Simulation summary

We ran r²SCAN on Heusler Co2MnSb and found that its net spin moment is 1.50 μB per atom.
When HfTa2P (I-4, tetragonal) is calculated with r²SCAN, the heat of formation is -0.73 eV atom⁻¹.